Calculated properties

The (20-25) surface plane of Mg2IrCu3 (R-3m, rhombohedral) was studied in DFT-r2SCAN, where its E_surf equals 1.61 J m-2.
The (301) surface plane of KAg2SbS4 (I-42m, tetragonal) was studied in r2SCAN+rVV10 (remark: perhaps lowered by a distortion), where its E_surf equals 0.38 J m-2.
The (0001) surface plane of ScMnGe (P-62m, hexagonal) was studied in DFT-r2SCAN, where its E_surf equals 1.69 J m-2.
The (11-20) surface plane of BaSrBiSbO6 (R3, rhombohedral) was studied in DFT-r2SCAN, where its E_surf equals 0.71 J m-2.
Within DFT-r2SCAN, the (001) surface plane of Mg5Rh6Ge (Immm, orthorhombic) is found to have an E_surf of 1.71 J m-2.
The (211) surface plane of Ag2BeSnTe4 (I-42m, tetragonal) was studied in DFT-r2SCAN, where its E_surf equals 0.29 J m-2.
The (1-10) surface plane of ordered Mg0.0625Zn0.9375GeAs0.5P1.5 (P1, triclinic) was studied in DFT-r2SCAN, where its E_surf equals 0.87 J m-2.
Within r2SCAN+U, the (100) surface of CsFeSiO4 (Pna21) is found to have an E_surf of 0.51 J m-2.
Within DFT-r2SCAN, the (100) surface plane of Ag2HgSiSe2S2 (C2, monoclinic) (remark: may be polar) is found to have an E_surf of 0.77 J m-2.
The (01-18) surface of Li2CuGa2 (R-3m) was studied in DFT-r2SCAN, where its E_surf equals 0.71 J m-2.
Within DFT-r2SCAN, the (111) surface plane of Au2TiAl (Fm-3m, cubic) is found to have an E_surf of 1.18 J m-2.
Within r2SCAN+rVV10, the (010) surface plane of Dy3Cu6Sn5 (Immm, orthorhombic) is found to have an E_surf of 1.26 J m-2.
Within DFT (LDA), the (20-1) surface plane of Bi3TeS6 (P2_1/m, monoclinic) is found to have an E_surf of 0.28 J m-2.
The (100) surface of La6Ir3Pd (Amm2) was studied in DFT-r2SCAN, where its E_surf equals 0.61 J m-2.
The (01-12) surface plane of BaCoO2 (P3_121, trigonal) was studied in r2SCAN+rVV10, where its E_surf equals 0.79 J m-2.
Within r2SCAN+rVV10, the (100) surface plane of sigma-phase Nb2Ir is found to have an E_surf of 3.14 J m-2.
The (001) surface of LiCaSb (Pnma) was studied in DFT-r2SCAN, where its E_surf equals 0.72 J m-2.
Within DFT-r2SCAN, the (0001) surface plane of Hf6CN2 (P-31m, trigonal) is found to have an E_surf of 2.18 J m-2.
Within DFT-r2SCAN, the (111) surface plane of Y5Si6 (Cmmm, orthorhombic) is found to have an E_surf of 1.11 J m-2.
Within r2SCAN+rVV10, the (310) surface plane of Ag2HgSiTe2S2 (C2, monoclinic) is found to have an E_surf of 0.41 J m-2.
Within DFT-r2SCAN, the (101) surface plane of Cu2MgGeSe4 (I-4, tetragonal) is found to have an E_surf of 0.45 J m-2.
Within r2SCAN+rVV10, the (101) surface of Cu2ZnGeSe4 (I-4) is found to have an E_surf of 0.58 J m-2.
Within r2SCAN+rVV10, the (010) surface plane of Y3IrO (Cmcm, orthorhombic) is found to have an E_surf of 1.09 J m-2.
The (10-14) surface plane of CeThN2 (R-3m, rhombohedral) was studied in r2SCAN+rVV10, where its E_surf equals 1.23 J m-2.